First-principles data

Calculations on In7N3Sb4 (R3, No. 146) (external pressure of 2 GPa) with HSE06 yield a computed electronic band gap of 0.00 eV.
With optB88-vdW, we obtain for SrPt4Ag (F-43m) a volume per atom of 19.0 Å³ per atom.
Calculations on Mn8Pd (I4/mmm, No. 139) (same cell size and shape as PdNi8) with PBEsol+DMFT yield a computed electronic band gap of 0.00 eV.
With vdW-DF-cx, we obtain for Na3TaSe4 (I-42m) a volume per atom of 32.1 Å³ per atom.
With PET-OMat-S (machine-learned potential), we obtain for AgHg2BS4 (I-4) an elastic stiffness c44 of 20.37 GPa, a Voigt-Reuss-Hill Poisson ratio ν_VRH of 0.364, a longitudinal wave velocity of the polycrystalline aggregate of 3.682 km s⁻¹, an aggregate shear-wave velocity V_S of 1.703 km s⁻¹ and an elastic-constant Debye temperature T_D of 205.8 K.
With HSE06+D3, we obtain for In3AlS6 (Cm) (at 6 GPa) (remark: doubtful: two programs disagree under rVV10) a computed smallest direct gap of 1.411 eV.
With PBEsol, we obtain for ordered Al0.5In0.5P0.25As0.25Sb0.5 (Fmm2, No. 42) a min. optical phonon freq. at Γ (imag. as negative) of 56.84 cm^-1.
With WC, we obtain for Co4GaAlSn2 (Pmmm) a net magnetic moment μ of 0.30 μB/atom.